Relaxed structures from a DFT study of Si on Y's site next to a vacancy of O in Y2O3 (Ia-3); on the Y site with 6 O at 2.25 to 2.33 Å

They can include metastable forms, forms that only their symmetry keeps from distorting, and reference structures, such as a clean host or a free molecule. Many lattices were held, and may come from another functional. Learned potentials proposed many of the starting structures, and made any amorphous part.

A supercell with the defect (95 O, 1 Si and 63 Y atoms, charge -1), relaxed in r2SCAN:
159
Lattice="0 -10.6089 -10.6089 -10.6089 10.6089 0 10.6089 0 -10.6089" pbc="T T T"
O 6.788 -6.685 -20.179
O 9.555 -9.146 -19.847
O 1.358 -1.021 -19.705
Y 7.612 -5.31 -18.57
Y -2.318 0.004 -18.554
Y 0.011 2.631 -18.251
Y 5.291 -2.642 -18.248
O 9.22 -6.378 -17.423
O 3.924 -4.261 -17.405
O 1.376 1.034 -17.39
O 6.343 -6.805 -17.292
O 1.04 -3.807 -17.277
O -1.051 -1.495 -17.285
O 6.778 -3.934 -16.969
O 3.807 -1.382 -16.958
O -1.498 1.367 -16.945
Y 7.934 -7.631 -15.903
Y 0.003 -5.307 -15.906
Y 5.301 -5.328 -15.908
Y 10.601 -5.322 -15.928
Y 2.658 -3 -15.912
Y -2.654 -2.297 -15.901
Y 0.003 0.001 -15.909
Y 2.652 2.31 -15.91
O -1.489 -3.911 -14.872
O 9.108 -3.942 -14.898
O 1.497 -1.382 -14.87
O -3.879 1.364 -14.854
O 3.806 -6.73 -14.84
O 4.262 -3.825 -14.536
O -4.262 -1.493 -14.516
O 6.333 -1.487 -14.538
O 1.05 1.488 -14.531
O -1.052 3.786 -14.541
O 6.672 -6.354 -14.418
O 1.378 -4.266 -14.404
O -1.375 -1.037 -14.411
O 3.93 1.045 -14.411
O 3.763 -9.705 -14.276
Y 0.003 -2.651 -13.602
Y 5.28 -7.973 -13.515
Y -2.327 -5.288 -13.265
Y 3.012 -5.301 -13.26
Y 2.314 0.001 -13.259
Y 7.612 -0.001 -13.272
Y -2.304 5.303 -13.272
Y -2.98 0.016 -13.244
Y -0.022 -7.976 -13.024
Y -5.338 -2.626 -12.925
Y 5.306 -2.645 -12.92
Y 0.017 2.656 -12.915
Si -7.41 0.662 -12.66
O -6.818 -0.898 -12.211
O 1.419 -6.481 -12.14
O -3.953 -4.228 -12.118
O 6.681 -4.243 -12.109
O 3.933 -1.031 -12.099
O -1.33 1.035 -12.103
O 1.401 4.261 -12.096
O 4.348 -6.659 -11.986
O -1.043 -3.818 -11.993
O 1.053 -1.494 -11.99
O -4.113 1.549 -11.978
O 6.361 1.501 -11.981
O 4.269 3.826 -11.979
O -1.083 6.746 -12.015
O -1.503 -6.684 -11.675
O 3.812 -3.896 -11.653
O -3.872 -1.35 -11.657
O 6.805 -1.369 -11.654
O -1.458 3.928 -11.654
O 1.519 1.378 -11.648
Y 2.804 -7.661 -10.696
Y 0.016 -5.354 -10.631
Y -5.312 -5.29 -10.607
Y 5.33 -5.252 -10.588
Y -2.663 -2.986 -10.624
Y -8.021 -2.28 -10.636
Y 2.653 -2.307 -10.607
Y 0.017 -0.002 -10.603
Y 5.309 0.002 -10.604
Y -5.323 0.133 -10.631
Y -2.598 2.343 -10.584
Y 7.973 2.31 -10.609
Y 2.654 3.001 -10.599
Y 0.019 5.336 -10.634
Y -2.629 7.609 -10.636
Y -0.042 10.493 -10.649
O 1.491 -3.953 -9.606
O -1.492 -1.385 -9.601
O -6.802 1.401 -9.462
O 3.813 1.377 -9.546
O -3.786 3.96 -9.546
O 1.516 6.693 -9.542
O -1.513 9.229 -9.547
O 1.066 -6.845 -9.273
O -6.353 -1.458 -9.276
O -4.258 -3.808 -9.24
O 4.272 -1.496 -9.235
O -1.015 1.479 -9.23
O 1.041 3.817 -9.233
O -6.667 4.244 -9.159
O -4.222 6.834 -9.219
O -1.381 -4.29 -9.149
O 1.383 -1.068 -9.109
O 6.679 1.046 -9.107
O -3.926 1.087 -9.114
O 3.932 4.264 -9.111
O -1.357 6.354 -9.121
Y -0.011 -2.674 -8.311
Y 5.298 2.642 -8.284
Y -5.287 2.675 -8.27
Y 0.005 7.957 -8.29
Y 2.304 -5.342 -7.996
Y -7.617 0.002 -7.95
Y -2.317 -0.008 -7.966
Y 2.309 5.304 -7.954
Y 2.992 -0.011 -7.942
Y -2.974 5.328 -7.946
Y 0 2.643 -7.604
Y -5.304 7.957 -7.609
O -3.95 -1.042 -6.81
O 1.379 1.041 -6.844
O -1.369 4.275 -6.789
O -6.67 6.313 -6.845
O -3.945 9.585 -6.763
O 1.028 -3.878 -6.739
O -1.094 -1.512 -6.727
O -6.338 1.506 -6.655
O -4.249 3.834 -6.673
O 4.26 1.474 -6.628
O 3.817 -1.406 -6.361
O -1.543 1.387 -6.395
O -9.115 3.902 -6.371
O 1.504 3.936 -6.351
O -3.809 6.697 -6.336
Y -2.654 -2.315 -5.316
Y -5.304 0.002 -5.306
Y 0.01 -0.01 -5.282
Y 2.58 2.293 -5.277
Y -2.652 2.996 -5.311
Y -5.311 5.314 -5.305
Y -7.998 7.589 -5.332
Y -5.348 10.565 -5.278
O 1.297 -1.553 -4.521
O -3.815 1.386 -4.257
O -6.799 3.928 -4.259
O 0.828 1.71 -4.145
O -1.097 3.864 -3.915
O -6.341 6.804 -3.932
O -1.424 -1.039 -3.818
O -3.945 4.268 -3.808
O -9.227 6.284 -3.826
Y 0.035 -2.613 -3.034
Y -5.304 2.658 -2.992
Y -7.608 5.315 -2.659
O -1.335 1.04 -1.504
O -9.778 8.878 -1.197
O -6.803 6.735 -1.051
